Computed values

| Compound | Symmetry | System | Theory | Remark | Result |
|---|---|---|---|---|---|
| tetragonal Cu₂SeBr | #122 | (101) face | r²SCAN+rVV10 | - | surface energy 0.42 J/m2 |
| monoclinic SrMg₃Ga₂ | #12 | - | r2SCAN | −0.63 eV and −0.72 eV on other faces | adsorption energy of Cl less that of OH by r2SCAN -0.931 eV |
| monoclinic Na₂Sn₂Se₃ | #14 | - | r²SCAN+rVV10 | - | net moment 0.00 μB/atom |
| antiperovskite Sc₃SnC | - | - | r²SCAN+rVV10 | - | density 4.80 g/cm³; energy above competing phases -126 meV/atom; cohesive energy 5.69 eV/atom; states at Fermi level 0.50 per eV per atom |
| rhombohedral IrO₃ (iridium trioxide) | #167 | (112̄0) face | r2SCAN | on (11−20), nearest to Ir and O | transition-state energy for splitting H2 in r2SCAN 0.34 eV |
| monoclinic Ag₃MgF₆ | #14 | - | harmonic phonons (r²SCAN, with PBEsol+U's Born charges) | - | lowest optical phonon at Γ (negative if imaginary) by r2SCAN 43 cm⁻¹; highest phonon at Γ without the LO shift by r2SCAN 468 cm⁻¹; lowest phonon among the waves that double the cell (negative if imaginary) by r2SCAN -2 cm⁻¹; top of the phonon spectrum by r2SCAN 513 cm⁻¹ |
| orthorhombic TaWTe₄ | #31 | neutral W vacancy (V_W) | r²SCAN+rVV10 | - | change of the net moment by a vacancy 0.00 μB |
| sulvanite-type copper tantalum telluride | - | - | r²SCAN+rVV10 | - | density 7.11 g/cm³; energy above competing phases -72 meV/atom; cohesive energy 4.11 eV/atom |
| orthorhombic Zr₃PtC | #62 | - | r2SCAN | - | net moment 0.00 μB/atom |
| hexagonal Ta₄SiC₂ | #194 | (101̄0) face | r2SCAN | - | work function 4.10 eV |
| monoclinic WAl₁₅Bi₈As₈ | #5 | - | r²SCAN+rVV10 | the magnetic order is undecided | net moment 0.09 μB/atom |
| HfGeTe4 | Cmc21 | - | QSGW | - | least direct gap by QSGW 1.12 eV |
| monoclinic Bi₂Ge₂O₇ | #12 | - | an optimally tuned hybrid with spin-orbit coupling | - | calculated band gap 3.35 eV |
| tetragonal Zn₂SeS | #115 | (112) face | r2SCAN | - | adsorption energy of whole H2 in r2SCAN -0.06 eV |
| orthorhombic Pr₂CoSn₄ | #38 | - | r²SCAN+rVV10 | 4f moments left out | largest atomic moment 1.01 μB; magnetisation 0.00 T; size of the spin polarisation at Fermi level 0.00 %; lead of parallel spins over the best other order -5 meV per magnetic atom |
| tetragonal Hf₂Ti₃Si₄ | #92 | (101) face | r2SCAN | - | surface energy 2.24 J/m2 |